Calculated properties

We ran r2SCAN on TiRu2Os3Al4 (P4/mmm, #123) and found that its crystallographic density D_x is 11.31 g/cm3, its ΔE vs. competing phases is 17 meV per atom, its cohesive energy of the solid is 6.23 eV atom⁻¹ and its DOS at the Fermi level is 0.62 per eV per atom.
When P2Br7Cl11 (P1, #1) is calculated with r²SCAN+D4, the crystallographic density D_x is 2.61 g/cm3.
We ran r²SCAN+rVV10 on SnB2O3F2 (P31m, #157) and found that its crystallographic density D_x is 4.60 g/cm3, its ΔE vs. competing phases is -32 meV per atom and its cohesive energy of the solid is 5.87 eV atom⁻¹.
When SrAg2 (Imma) is calculated with PBE, the crystallographic density D_x is 6.38 g/cm3, the ΔE vs. competing phases is -47 meV per atom, the cohesive energy of the solid is 2.53 eV atom⁻¹ and the DOS at the Fermi level is 0.356 per eV per atom.
When EuPtN (P42/mmc, #131) is calculated with r2SCAN, the crystallographic density D_x is 11.24 g/cm3, the ΔE vs. competing phases is 20 meV per atom, the cohesive energy of the solid is 5.13 eV atom⁻¹ and the DOS at the Fermi level is 0.55 per eV per atom.
When Ca6NiZn3 (Immm, #71) is calculated with r2SCAN, the crystallographic density D_x is 2.99 g/cm3, the ΔE vs. competing phases is 30 meV per atom, the cohesive energy of the solid is 2.30 eV atom⁻¹ and the DOS at the Fermi level is 0.72 per eV per atom.
We ran r2SCAN on Mn2Ni6H (P4/mmm, #123) and found that its crystallographic density D_x is 8.40 g/cm3, its ΔE vs. competing phases is 0 meV per atom, its cohesive energy of the solid is 4.26 eV atom⁻¹ and its DOS at the Fermi level is 0.46 per eV per atom.
When ThVO3 (Pnma, #62) is calculated with r²SCAN+U, the crystallographic density D_x is 8.69 g/cm3 and the ΔE vs. competing phases is 85 meV per atom.
When Tl4ZrO4 (I-4, #82) is calculated with r²SCAN+rVV10, the crystallographic density D_x is 8.30 g/cm3, the ΔE vs. competing phases is 170 meV per atom and the cohesive energy of the solid is 4.53 eV atom⁻¹.
We ran r²SCAN+rVV10 on rock-salt SrTe and found that its crystallographic density D_x is 4.83 g/cm3, its ΔE vs. competing phases is -338 meV per atom and its cohesive energy of the solid is 4.26 eV atom⁻¹. When it is measured, the density is 4.83 g/cm³ (rock-salt) and the cohesive energy is 165 kcal/mol.
When Mn2SeS (R3m) is calculated with r2SCAN, the crystallographic density D_x is 3.99 g/cm3, the ΔE vs. competing phases is 8 meV per atom and the cohesive energy of the solid is 4.01 eV atom⁻¹.
When NbPt (Pnma, #62) is calculated with r2SCAN, the crystallographic density D_x is 13.71 g/cm3, the ΔE vs. competing phases is 170 meV per atom, the cohesive energy of the solid is 6.60 eV atom⁻¹ and the DOS at the Fermi level is 0.82 per eV per atom.
We ran r2SCAN on BiZnO2Cl (P4mm) and found that its crystallographic density D_x is 6.34 g/cm3, its ΔE vs. competing phases is 29 meV per atom and its cohesive energy of the solid is 3.62 eV atom⁻¹.
We ran r2SCAN on Li5LuS4 (P-42m, #111) and found that its crystallographic density D_x is 2.94 g/cm3, its ΔE vs. competing phases is 125 meV per atom and its cohesive energy of the solid is 4.02 eV atom⁻¹.
When MgCdTe2 (R3m, #160) is calculated with r²SCAN+rVV10, the crystallographic density D_x is 4.79 g/cm3, the ΔE vs. competing phases is 2 meV per atom and the cohesive energy of the solid is 2.81 eV atom⁻¹.
When VSeI (P21/m, #11) is calculated with r²SCAN+rVV10, the crystallographic density D_x is 5.26 g/cm3, the ΔE vs. competing phases is 35 meV per atom and the cohesive energy of the solid is 3.87 eV atom⁻¹.
We ran r2SCAN on Na3BN2 (P42/mnm, #136) and found that its crystallographic density D_x is 2.17 g/cm3, its ΔE vs. competing phases is 26 meV per atom and its cohesive energy of the solid is 3.79 eV atom⁻¹. When Na3BN2 (monoclinic, P21/c) is measured, the density is 2.15 g/cm³ (X-ray density from lattice parameters).
We ran r2SCAN on RbBaI3 (Pnma) and found that its crystallographic density D_x is 3.84 g/cm3, its ΔE vs. competing phases is 38 meV per atom and its cohesive energy of the solid is 3.23 eV atom⁻¹.
We ran r²SCAN+U on AlV2F9 (P-3m1) and found that its crystallographic density D_x is 3.07 g/cm3 and its ΔE vs. competing phases is 23 meV per atom.
When V3O5 (Cmc21, #36) is calculated with r²SCAN+U, the crystallographic density D_x is 4.30 g/cm3 and the ΔE vs. competing phases is 17 meV per atom. In experiments on V3O5 (low-temperature phase, P2/c), the density is 4.72 g/cm³ (298 K, calculated from X-ray cell).
When Na8Pd9Pb3 (Cmm2, #35) is calculated with r2SCAN, the crystallographic density D_x is 7.07 g/cm3, the cohesive energy of the solid is 2.93 eV atom⁻¹ and the DOS at the Fermi level is 0.357 per eV per atom.
We ran r²SCAN+rVV10 on TcOCl2·2H2O (C2/m, #12) and found that its crystallographic density D_x is 2.94 g/cm3, its ΔE vs. competing phases is 45 meV per atom, its cohesive energy of the solid is 3.84 eV atom⁻¹ and its DOS at the Fermi level is 0.10 per eV per atom.
We ran r2SCAN on NaInSn (R-3, #148) and found that its crystallographic density D_x is 4.62 g/cm3, its ΔE vs. competing phases is 119 meV per atom, its cohesive energy of the solid is 2.35 eV atom⁻¹ and its DOS at the Fermi level is 0.29 per eV per atom.
We ran r2SCAN on NaAlGe (P4/nmm, #129) and found that its crystallographic density D_x is 3.22 g/cm3, its ΔE vs. competing phases is -120 meV per atom, its cohesive energy of the solid is 3.11 eV atom⁻¹ and its DOS at the Fermi level is 0.10 per eV per atom.